Within detailed balance with unit sticking on r2SCAN+rVV10//rev-vdW-DF2, Zn(C2H5)(dmap) adsorbed on Ni(111) (dmap: 1-dimethylamino-2-propoxide) (remark: the same calculation in rev-vdW-DF2 missed its lab check on binding energies) is found to have a log10 of the desorption rate constant in s⁻¹ (200 °C) of -10.5, a log10 of the desorption rate constant in s⁻¹ (300 °C) of -5.4 and a log10 of the desorption rate constant in s⁻¹ (400 °C) of -1.9. An In atom (bonded to 5 O and 1 H; to 6 O without the defect; 2.21 Å from the defect) at an O vacancy holding two H (charge +2; as one H on metal and a hydroxyl; the missing O was bonded to 2 In and 2 Zn; nearest metals Zn at 1.9 Å, In at 2.0 Å, In at 2.3 Å, Zn at 3.0 Å and Zn at 3.5 Å) in a-In-Zn-O (cation ratio In:Zn = 1:2) was studied in r2SCAN (remark: not checked against measurements; a learned potential made the glass; without the cell's charged background, about 0.2 eV higher per unit of positive charge; with the core hole its sign may differ), where its initial-state In 1s binding-energy shift (relative to its element's mean in the defect-free film) equals 0.39 eV and its initial-state In 1s binding-energy shift (relative to the same atom without the defect) equals 0.52 eV. The reaction Si-H + HF → Si-F + H2 of one molecule with one Si-H bond in hydrogenated amorphous SiCN with 21 atomic percent hydrogen (simulated as Si46N32C26H28) (one site selected for low TS energy, d(Si–H) = 1.47 Å, attacked Si with 1 H, 2 N and 1 C neighbors, leaving H with 1 Si) was studied in PBE0-D3(BJ) on r2SCAN+rVV10 geometries (remark: barely checked against measurements; the glass is a bond-switching model; other bonds change too; this glass's gap and easiest reactions may be those of defects; probably about 0.2 eV too low, to judge by coupled cluster on molecules; the highest of 3 saddles; the H passes by way of another atom; a higher saddle may lie on the way), where its transition-state energy (relative to the free gas and the empty glass) equals 0.62 eV and its activation barrier (from the molecule's lowest state beside the bond) equals 0.71 eV. A Zn atom (bonded to 4 O at 1.89 to 2.04 Å) in a-InGaZnO4 (cooling rate 3 K/ps) (melt-quench model no. 4, without defects) was studied in r2SCAN with semicore states (remark: such values missed their lab check; a learned potential made the glass), where its quadrupole coupling C_Q of ⁶⁷Zn equals 19.4 MHz.